Calculated properties

reaction Ir(chd)* → Ir(cyclo[CH2CHCHCHCHCH])* + H* on Ir(211), chd: 1,3-cyclohexadiene by RPBE//rev-vdW-DF2 (remark: this method puts whole depositions too far uphill) → reaction energy with each species adsorbed separately -0.48 eV
HfZrO4 in Pc, vacancy of Zr, net spin 0 μB at charge -2 and 1 μB at charge -3, in a metastable form at charge -2 by DD-r2SCAN (remark: one charge is never the lowest (negative U)) → triple acceptor level (−2/−3) above Ev 1.86 eV, triple acceptor level (−2/−3) below Ec 4.47 eV